Calculated properties

| crystal | space group | theory | remark | magnetic moment [Bohr magnetons per atom] |
|---|---|---|---|---|
| Heusler Pd<sub>2</sub>HfAl | - | DFT (r2SCAN) | - | 0.00 |
| cubic Ho<sub>3</sub>S<sub>4</sub> | I-43d | DFT (PBE) | 4f moments left out | 0.00 |
| MgHfPd2Sb2 | I-42d | DFT (r2SCAN) | - | 0.00 |
| tetragonal Ac<sub>2</sub>CuO<sub>4</sub> | I4/mmm | DFT (r2SCAN) | - | 0.00 |
| NbFeCo | Cmcm | DFT (r2SCAN) | - | 1.46 |
| orthorhombic Lu<sub>3</sub>Co<sub>4</sub>B<sub>14</sub> | Cmmm | DFT (r2SCAN) | - | 0.00 |
| Rh2VSb | I4/mmm | DFT (PBE) | - | 0.00 |
| cubic osmium trioxide | Pm-3m | DFT (r2SCAN) | - | 0.00 |